crystal	case	method	remark	dissociation energy D_0 [eV]
the gas-phase dissociation Hf(NMe2)3(NSi2H6)⁺ (rearranged) → Hf(NMe2)2(NSi2H6) + NMe2⁺ (rearranged)	-	ωB97M-V//ωB97X-D3(BJ)	not checked against measurements	2.78
gas-phase dissociation PCl2(hmds)⁻ → PCl(hmds) + Cl⁻	hmds: bis(trimethylsilyl)amido	ωB97M-V//ωB97X-D3(BJ)	not checked against measurements	0.96
gas-phase dissociation La(vinyl)3⁻ → La(vinyl)2⁻ + C2H3	-	ωB97M-V//ωB97X-D3(BJ)	not checked against measurements	3.15